Computed values

1. AlPO4 (P21): r2SCAN+rVV10 net magnetic moment 0.0 μB/atom
2. GdSb2O4I (P21/c): r2SCAN meta-GGA (remark: the magnetic order is undecided) net magnetic moment 0.0 μB/atom